Formula & Space group & Functional & Result \\
\hline
ordered FrI₀.₂₅Br₀.₇₅ & Cmmm & HSE06 hybrid DFT & theoretical band gap 4.66 eV \\
NpOBr2 & Cm & r2SCAN+rVV10 & energy above hull 0.0 meV/atom; cohesive energy 5.07 eV/atom; density 7.27 g/cm³; formation energy with spin-orbit coupling -2.385 eV/atom \\
Dy-Ni-In compound DyNi₉In₂ & P4/mbm & r2SCAN meta-GGA & mean Bader basin volume (Dy) 15.6 Å³; mean Bader basin volume (Ni) 12.5 Å³; mean Bader basin volume (In) 16.1 Å³ \\
Ca$_2$Au$_5$Si$_3$ & Cmc2$_1$, orthorhombic & r2SCAN meta-GGA & resistivity times mean free path along worst axis 47.0 ×10⁻¹⁶ Ω m² \\
Sr$_5$Pt$_2$In & I4/mcm, tetragonal & r2SCAN meta-GGA & energy of formation -0.71 eV/atom \\
Y2SnSi & P21/m & r2SCAN meta-GGA & volume 24.7 Å³/atom \\
La2Co2Te & P63/mmc & r2SCAN meta-GGA & electrons per atom (filled shells, Te 5s) 1.6; band centre from the Fermi level (filled shells, Te 5s) -11.32 eV; electrons per atom (filled shells, Te 5p) 4.5; band centre from the Fermi level (filled shells, Te 5p) -2.96 eV \\
C$_2$H$_8$AsNO$_3$ & P2$_1$, monoclinic & r2SCAN+rVV10 shifted to the HSE06 gap & refractive index at long wavelengths 1.66; electronic permittivity 2.76; refractive index at 589 nm 1.68; birefringence at long wavelengths 0.029; birefringence at 589 nm 0.032; Abbe number 43 \\